Simulation summary

According to PET-MAD-S 1.6 (machine-learned potential), a (010) slab of monoclinic HgZn2SSe2 in Cm (4.0-Å-thick slab) has a specific surface energy of 0.30 J/m2.
According to MACE-MPA-0 (machine-learned potential), a substitutional Cl impurity at the S site in monoclinic Y6ZnTe3S2 in C2/m (on 1 of 6 sublattice sites) has an energy of substitution of 1.26 eV.
According to HSE06 hybrid DFT, a (100) slab of tetragonal RaBe2P2 in I4/mmm (11.3-Å-thick slab) has an electron affinity of 3.18 eV.
According to HSE06 hybrid DFT, a (100) surface slab of KAuBr3 (film thickness ~11 Å, plane indexed on the ordered lattice) has a calculated E_g of 0.79 eV.
According to MS-PBEl, a (111) slab of cubic titanium trialuminide (9.1-Å-thick slab) has a vacuum work function of 4.23 eV.
According to DFT-LDA, B substituting for Si in Ag2ZnSiO4 in I-4 (1 in 4) has a calculated widest DOS gap near the Fermi level E_F of 0.439 eV and a calculated HOMO-LUMO gap of 0.000 eV.
At the r2SCAN meta-GGA level, Sc substituting for Ca in Ca4AlSn3 in C2/c (1 in 16) shows an energy of substitution of 0.65 eV.
According to optPBE-vdW, tetragonal La2Ni3CuAs4 in P-4m2 has an electronic density of states near the Fermi level (within about 0.4 eV) of 0.401 states/eV per atom.
According to MVS, a (11-20) slab of rhombohedral CaYTeSe in R3m (4.2-Å-thick slab) has a vacuum work function of 2.50 eV.
At the r2SCAN meta-GGA level, a (110) slab of tetragonal WPd8 in I4/mmm (17.4-Å-thick slab) shows a vacuum work function of 4.75 eV.
According to MACE-MPA-0 (machine-learned potential), Fe substituting for Rh (11-fold site) in NbRh5Si in P4/mmm (1 in 20) has an energy of substitution of 0.74 eV.
According to PBEsol+SOC, tetragonal Ti2MoCr3 in P4/mmm has a calculated E_g of 0.00 eV.